{"formula": "S in place of Cu at the metastable CSL interface of Al-terminated θ-CuAl2 (001) and Ta-terminated TaN (0001) in the WC structure type", "case": "one solute atom per 1.08 nm², matched at 3:15 surface cells, rotated by 15°, TaN strained by 0.1% and -3.7%", "xc": "r2SCAN", "remark": "not checked against measurements; an idealized interface, with no sites tried inside the TaN; the clean interface may be only metastable", "segregation energy from its most stable form, off the lattice sites beside an empty Cu site, in bulk CuAl2 (negative if bound) (most stable site) [eV]": -1.71}